Computed values

Zn2HgAsI3 (Pm, No. 6) by PBEsol -> transverse sound velocity vt of the polycrystalline aggregate 1.233 km/s, Debye temperature ΘD from the average sound velocity 127.4 K
BaMgCu2 (R-3m, No. 166) by MACE-MPA-0 (machine-learned potential) -> atomic volume 25.4 A^3/atom
Sr2ScAlO6 (Fm-3m, No. 225) by OFR2 -> N(E) within ~0.2 eV of EF 0.782 states/eV per atom
CaPdZn6 (P4/mmm) by HSE06 -> atomic volume 18.8 A^3/atom
CsLiHfF6 (P312, No. 149) by SevenNet-0 (machine-learned potential) -> softest optical mode frequency at q = 0 (negative if unstable) 43.95 1/cm
LuGaO3 (R32, No. 155) by r2SCAN (remark: without LO-TO splitting) -> highest optical phonon frequency at Γ 645 1/cm
InGaAl4P2Sb4 (Cm, No. 8) by r2SCAN -> formation energy -0.34 eV per atom
NaZnSeH (R-3m, No. 166), (11-20) biaxial strain, ε = -1.5% by r2SCAN+SOC -> atomic volume 17.9 A^3/atom